Computed values

optB88-vdW//rev-vdW-DF2 predicts that the reaction Me-amd* → CH3NC(CH3)NCH2* + H* on Al/Cu-terminated η2-CuAl(001) (axes b < c < a) (Me-amd: N,N'-dimethylacetamidinate) (remark: the same calculation in rev-vdW-DF2 missed its lab check) has an activation barrier from the adsorbed reactant of 1.75 eV.
rev-vdW-DF2 predicts that the elementary reaction Hhfac* → hfac* + H* at the (100) face of rhodium (Hhfac: hexafluoroacetylacetone (enol), hfac: hexafluoroacetylacetonate) (remark: this method missed its lab check) has an activation barrier from the adsorbed reactant of 0.91 eV and an energy of the transition state relative to the gas-phase reactant of -1.50 eV.
r2SCAN+rVV10//rev-vdW-DF2 predicts that CH3CH2I(ads) → CH3CHI(ads) + H(ads) on Ru(0001) with 2.9 nm⁻² of preadsorbed trimethylenemethane (1.02 nm² cell, tmm: trimethylenemethane) (remark: the same calculation in rev-vdW-DF2 missed its lab check on clean surfaces' barriers; further bonds break past the saddle) has an activation barrier from the adsorbed reactant of 1.18 eV, a reverse activation barrier from the separately adsorbed products of 1.15 eV and an energy of the transition state relative to the gas-phase reactant of 0.78 eV.
optB88-vdW//rev-vdW-DF2 predicts that the reaction Ni(tmeda)Cl2* → NiCl2* + tmeda* on Ni/Si-terminated NiSi(111) precovered with 5.2 Cl per nm² (1.54 nm² cell, tmeda: tetramethylethylenediamine) (remark: the same calculation in rev-vdW-DF2 missed its lab check on clean surfaces' barriers; the layer rearranges into a higher form than its reference, and a lower one may exist; the search may have missed a lower arrangement of the layer; the path may rise further; only an estimate, as no saddle converged) has an activation barrier from the adsorbed reactant of 0.17 eV.
optB88-vdW//rev-vdW-DF2 gives C2H5* dissociation to C2H4* + H* at the (100) surface of iridium (remark: the same calculation in rev-vdW-DF2 missed its lab check) an activation barrier from the adsorbed reactant of 0.35 eV.
RPBE//rev-vdW-DF2 predicts that the formation of N(CH3)2* and NH2* from (CH3)2NNH2* on molybdenum (110) precovered with CH2CHCH2 at an areal density of 2.7 × 10¹⁴ cm⁻² (simulation cell of 1.12 nm² in the surface plane) (remark: the layer rearranges into a higher form than its reference, and a lower one may exist) has an activation barrier from the adsorbed reactant of 0.64 eV and an energy of the transition state less that on the clean surface, both relative to the gas of 0.96 eV.
rev-vdW-DF2 gives the reaction Ru(chd)* → Ru* + chd* on Al/Ru-terminated RuAl(110) (chd: 1,3-cyclohexadiene) (remark: this method missed its lab check) an activation barrier from the adsorbed reactant of 0.92 eV.
r2SCAN+rVV10//rev-vdW-DF2 gives the decomposition of HfNI* into HfI* and N* over Hf/N-terminated HfN(100) (remark: the same calculation in rev-vdW-DF2 missed its lab check) an activation barrier from the adsorbed reactant of 3.62 eV.
RPBE//rev-vdW-DF2 predicts that the reaction AlH3(N(CH3)3)* → AlH3* + N(CH3)3* on Al/Ni-terminated NiAl(110) precovered with 2.1 PF3 per nm² (simulation cell of 0.94 nm² in the surface plane) (remark: only an estimate, as no saddle converged) has an activation barrier from the adsorbed reactant of 0.64 eV and an energy of the transition state relative to the gas-phase reactant of -0.32 eV.
rev-vdW-DF2 gives the reaction Al(CH3CH(CH2)CH3)2(iPr-amd)* → Al(CH3CH(CH2)CH3)(iPr-amd)* + CH3CH(CH2)CH3* on Al-terminated Ni2Al3(10-11) (iPr-amd: N,N'-diisopropylacetamidinate) (remark: this method missed its lab check) an activation barrier from the adsorbed reactant of 0.64 eV and an energy of the transition state relative to the gas-phase reactant of -1.00 eV.
rev-vdW-DF2 predicts that the reaction SiH3N(CH3)2* → SiH2N(CH3)2* + H* on Si-terminated C54-TiSi2(111) precovered with 8.8 Si per nm² (1.36 nm² cell) (remark: this method missed its lab check on clean surfaces' barriers) has an activation barrier from the adsorbed reactant of 0.67 eV, a reverse activation barrier from the separately adsorbed products of 0.91 eV and an energy of the transition state relative to the gas-phase reactant of -0.21 eV.
RPBE//rev-vdW-DF2 predicts that the reaction Al(N(CH3)2)2(iPr-amd)* → Al(N(CH3)2)2* + iPr-amd* on Al/Cu-terminated θ-CuAl2(101) (iPr-amd: N,N'-diisopropylacetamidinate) (remark: the surface itself rearranges; DFT didn't follow the whole path; the reactant is unbound in this method, so this means little) has an activation barrier from the adsorbed reactant of 1.55 eV.
r2SCAN+rVV10//rev-vdW-DF2 gives bond scission in MoOCl4* giving MoOCl3* + Cl* on Si-terminated tetragonal MoSi2(112) after adsorption of an additional 16.9 Si atoms nm⁻² (simulation cell of 1.24 nm² in the surface plane) (remark: the same calculation in rev-vdW-DF2 missed its lab check on clean surfaces' barriers; the surface itself rearranges; the layer rearranges into a lower form than its reference; the layer has a lower arrangement that the search missed; the barrier may be too high, as the path starts above the reactants' lowest state; the saddle has no imaginary mode on a rigid slab; counts from the reactant's rearranged layer; the saddle is mainly another motion than the bond's breaking) an activation barrier from the adsorbed reactant of 0.63 eV.